Calculations on FrRbTe2 [Pnma] with r2SCAN+rVV10 yield a field gradient Vzz (Fr) of -6.17 ×10²¹ V/m², a field gradient's asymmetry (Fr) of 0.05, a field gradient Vzz (Rb) of -0.64 ×10²¹ V/m², a field gradient's asymmetry (Rb) of 0.07, a quadrupole coupling size (Rb) of 2.08 MHz and a highest NQR line (Rb) of 1.04 MHz.